Computed values

Q: What does PET-MAD-S 1.6 (machine-learned potential) give for BaPbBiSbS6 in No. 8 (remark: doubtful: the cell and its end members may not have kept one structure)?
A: The mixing energy relative to Ba2BiSbS6 and Pb2BiSbS6 in the C2/m structure is 0.195 meV atom⁻¹.